Computed values

Q: What does r²SCAN+rVV10 with HSE06 band edges give for R-3m Bi(0001) on P-3m1 CaMg2As2(0001) (remark: this method failed a lab check: a barrier's change between two metals on one substrate)?
A: The Φ$_{Bn}$ is 1.62 eV and the Φ$_{Bp}$ is 0.22 eV.

Task: estimate the r²SCAN result for the PdH–GaN(0001) interface.
Answer: interfacial energy γ 0.26 J m-2

Task: estimate the r²SCAN+rVV10 with HSE06 band edges result for P4/nmm BaZrN2(001) on I4/mmm Bi2O2Te(103).
Answer: valence-band edge of BaZrN$_{2}$ above that of Bi$_{2}$O$_{2}$Te -0.11 eV

Q: What does r²SCAN+rVV10 with HSE06 band edges give for a NiAl(110) coating on CaTiO$_{3}$(001) (orthorhombic perovskite structure)?
A: The Φ$_{Bn}$ is 0.03 eV.